rhombohedral K₃PbRh₃O₈ (R3̄m) | r2SCAN shifted to the HSE06 gap | refractive index perpendicular to the c axis at 589 nm: 2.81 | n_c(589 nm): 2.10
KBeAmF6 (P21/m) | r2SCAN shifted to the HSE06 gap | real part of the refractive index at 589 nm with the electric field 52° off the a axis: 1.47 | n (λ = 589 nm, E at 29° to c): 1.47 | index of refraction along b at a wavelength of 589 nm: 1.48